Calculations on hexagonal delafossite YCuO<sub>2</sub> (-2.4% biaxial strain in the (10-10) plane) with GW (G0W0 from HSE06) yield a calculated energy band gap of 4.02 eV. Experiment gives unstrained YCuO2 (phase not stated) an optical gap of 3.5 eV.

With HSE06+D3, we obtain for C<sub>2</sub>H<sub>8</sub>INOGe in P-1 (at 4.5 GPa) a calculated energy band gap of 4.05 eV.

Calculations on wurtzite CdS in P63mc (+2% biaxial strain in the (10-10) plane) with GW (G0W0 from PBE) yield a calculated energy band gap of 1.87 eV. Measurements on unstrained CdS (wurtzite, P63mc) find a band gap of 2.42 eV (at Γ).

Calculations on K4NiPdS4 in C2/m (-1.2% biaxial strain in the (001) plane) with HSE06 yield a calculated energy band gap of 2.30 eV.

With mBEEF, we obtain for Ba2CaScTi2O9 in P-3m1 a calculated energy band gap of 0.00 eV.

With LDA, we obtain for YLuCl<sub>2</sub>Br<sub>4</sub> in C2 a calculated energy band gap of 3.93 eV.

With HSE06, we obtain for Hf<sub>3</sub>Ti<sub>3</sub>CoSeS in P-6 (+0.8% biaxial strain in the (0001) plane) a calculated energy band gap of 0.00 eV.

With HSE06, we obtain for MgHg2Zn3Se6 in Pmm2 (at 2 GPa) a calculated energy band gap of 1.43 eV.

Calculations on CaTl<sub>2</sub>CdF<sub>6</sub> in P4/mmm (at 3 GPa) with r2SCAN yield a calculated energy band gap of 4.26 eV.

With MN15, we obtain for 3R-WS<sub>2</sub> (+3% shear strain between [1-100] and [11-20]) a calculated energy band gap of 3.10 eV. Experimentally, unstrained WS2 (3R, R3m) has an optical gap of 2.07 eV.

Calculations on Li2CdSiS2Se2 in Pm with HSE06 yield a calculated energy band gap of 3.02 eV.

Calculations on Nb<sub>3</sub>TiSi<sub>2</sub>Sn<sub>2</sub> in P3m1 with PBEsol+SOC yield a calculated energy band gap of 0.00 eV.